First-principles data

* Ba(IO3)2·H2O (C2/c): DFT-HSE06 theoretical band gap 5.16 eV